According to PBEsol, a neutral In interstitial in InN4ScY2 (Pmm2) (32-atom supercell, referenced to the pure elements) has a ΔE_f of 8.4 eV.

At the LDA level, Cu substituting for Au in AuInNi2 (P4/mmm) (1 out of 8) (remark: doubtful: it includes the strain energy of another functional's geometry) shows a substitution energy of 0.3 eV.

According to r²SCAN, Mo3Ta8V (I4mm) has a DOS near E_F (about ±0.4 eV) of 1.051 states/eV per atom and an energy relative to the composition-weighted average of Ta2Mo and Ta2V in their P4/mmm forms of 0.446 meV per atom.

According to rVV10, HfS2Se2Zr (C2/m) has a calculated E_g^dir of 0.692 eV.